C on O's site next to Ge on Zr's site in monoclinic ZrO2 in P21/c (charge -1, spin 1/2, on the O site with 4 Zr at a mean 2.21 Å, about C1 symmetry, nucleus: Zr with 6 O at 2.05 to 2.30 Å and 1 C at 2.37 Å, 2.37 Å from the atom with the most spin) was studied in DD-PBE0 on HSE06 geometries (remark: this charge is never the stable one; the isotropic part is numerically unsure by about 3 MHz; the isotropic part lacks core polarization), where its isotropic component of the ⁹¹Zr hyperfine tensor equals -62.9 MHz.